Calculated properties

## Ca6PtAg (Amm2)
LDA results
enthalpy of formation: -0.41 eV/atom

## Na2HfF6 (P-31m)
GGA-PBEsol results
enthalpy of formation: -3.38 eV/atom

## SrHOBr (P6_3mc)
SevenNet-l3i5 (machine-learned potential) results
enthalpy of formation: -2.05 eV/atom

## Zn2HgS3 (I212121)
GGA-PBEsol results
enthalpy of formation: -0.47 eV/atom